Fm-3m KF(100) grown on Fd-3m Ge(100) by r2SCAN+rVV10 with HSE06 band edges → E_v(KF) - E_v(Ge) -5.27 eV, E_c(KF) - E_c(Ge) 2.46 eV
F-43m ZnS(111)A grown on P-3m1 ZrS2(0001) by r2SCAN+rVV10 with HSE06 band edges → E_v(ZnS) - E_v(ZrS2) 0.706 eV, E_c(ZnS) - E_c(ZrS2) 2.44 eV
Fm-3m NaF(100) on P4/nmm PrOI(001) by r2SCAN+rVV10 with HSE06 band edges (remark: 4f levels left out) → E_v(NaF) - E_v(PrOI) -1.61 eV, E_c(NaF) - E_c(PrOI) 2.91 eV
Fm-3m LiCl(100) grown on P42/mbc PdSe(001) by r2SCAN+rVV10 with HSE06 band edges → E_v(LiCl) - E_v(PdSe) -2.86 eV, E_c(LiCl) - E_c(PdSe) 4.13 eV
F-43m ZnS(110) grown on F-43m InSb(110) by r2SCAN+rVV10 with HSE06 band edges → E_v(ZnS) - E_v(InSb) -1.52 eV, E_c(ZnS) - E_c(InSb) 1.80 eV
I-42m Cu2CdSiTe4(001) grown on Pbcn Rh2S3(100) by r2SCAN+rVV10 with HSE06 band edges → E_v(Cu2CdSiTe4) - E_v(Rh2S3) 0.148 eV, E_c(Cu2CdSiTe4) - E_c(Rh2S3) 0.143 eV
P3121 GeO2(10-10) grown on Cm ScAl3N4(010) [wurtzite (11-20)] by r2SCAN+rVV10 with HSE06 band edges → E_v(GeO2) - E_v(ScAl3N4) -1.35 eV, E_c(GeO2) - E_c(ScAl3N4) -0.962 eV
P42/nmc ZrO2(100) grown on Ama2 Sr2SnS4(010), coincidence cell 3 by r2SCAN+rVV10 with HSE06 band edges → E_v(ZrO2) - E_v(Sr2SnS4) -0.995 eV, E_c(ZrO2) - E_c(Sr2SnS4) 1.11 eV
Fm-3m Li2O(111) grown on R-3c Al2O3(0001) by r2SCAN+rVV10 with HSE06 band edges → E_v(Li2O) - E_v(Al2O3) 1.24 eV, E_c(Li2O) - E_c(Al2O3) -0.292 eV
I-42d SiO2(110) on Fm-3m ScN(100) by r2SCAN+rVV10 with HSE06 band edges → E_v(SiO2) - E_v(ScN) -3.44 eV, E_c(SiO2) - E_c(ScN) 3.46 eV
I4/mmm BaO2(110) grown on P21/c HfO2(10-1) by r2SCAN+rVV10 with HSE06 band edges → E_v(BaO2) - E_v(HfO2) 1.49 eV, E_c(BaO2) - E_c(HfO2) -0.318 eV
Pnma SrHfO3(010) grown on F-43m SiGe(110), coincidence cell 2 by r2SCAN+rVV10 with HSE06 band edges → E_v(SrHfO3) - E_v(SiGe) -3.52 eV, E_c(SrHfO3) - E_c(SiGe) 1.22 eV
F-43m CdS(100) grown on Fm-3m NaBr(100) by r2SCAN+rVV10 with HSE06 band edges → E_v(CdS) - E_v(NaBr) 1.38 eV, E_c(CdS) - E_c(NaBr) -1.85 eV
Pm-3m KMgF3(100) grown on I4/mmm BaO2(001) by r2SCAN+rVV10 with HSE06 band edges → E_v(KMgF3) - E_v(BaO2) -3.50 eV, E_c(KMgF3) - E_c(BaO2) 2.44 eV
P-1 HfZrO4(101) [baddeleyite (-101)] grown on R-3c AlF3(11-20) by r2SCAN+rVV10 with HSE06 band edges → E_v(HfZrO4) - E_v(AlF3) 4.38 eV, E_c(HfZrO4) - E_c(AlF3) -0.996 eV
P42/mnm SnO2(100) grown on Pmn21 Cu3AsS4(110) by r2SCAN+rVV10 with HSE06 band edges → E_v(SnO2) - E_v(Cu3AsS4) -3.15 eV, E_c(SnO2) - E_c(Cu3AsS4) -1.27 eV